DFT results

Calculations on MoRhNi₂ intermetallic (#156) with SevenNet-0 (machine-learned potential) yield a lowest zone-center optical phonon frequency (negative if imaginary) of 63.80 cm^-1. With vdW-DF2, we obtain for half-Heusler yttrium palladium bismuthide (#216) a lowest zone-center optical phonon frequency (negative if imaginary) of 109.7 cm^-1. With MACE-MPA-0 (machine-learned potential), we obtain for Ca2ZrHfO6 (P4mm) a lowest zone-center optical phonon frequency (negative if imaginary) of 53.12 cm^-1. Experiment gives unstrained BeO (alpha, P63mc) an electronic permittivity of 3 (300 K, approximate). With DFT-PBEsol, we obtain for beryllium monoxide (#136) ((001) in-plane biaxial strain of -2%) a lowest zone-center optical phonon frequency (negative if imaginary) of 169.5 cm^-1 and an ε∞ (isotropic average) of 3.048. As measured, Ga2O3 (C2/m) has a refractive index of 1.84 (single crystal, at 980 nm, lower of two values). As measured, Ga2O3 (β, C2/m) has an electronic permittivity of 3.53. With DFT-PBEsol, we obtain for post-perovskite gallium sesquioxide a lowest zone-center optical phonon frequency (negative if imaginary) of -52.13 cm^-1, an ε∞ (isotropic average) of 5.106 and a static refractive index n(0) averaged over directions of 2.260. Calculations on Ni₅Zn₂Al₃ intermetallic (#123) with PET-OMat-S (machine-learned potential) yield a lowest zone-center optical phonon frequency (negative if imaginary) of 87.14 cm^-1. Calculations on chalcopyrite CdSnAs2 (I-42d) with PET-OMat-S (machine-learned potential) yield a lowest zone-center optical phonon frequency (negative if imaginary) of 32.43 cm^-1. Calculations on hafnium zirconate (#115) ((001) in-plane biaxial strain of +3.6%, no out-of-plane cell relaxation) with DFT-PBE yield a lowest zone-center optical phonon frequency (negative if imaginary) of -83.18 cm^-1.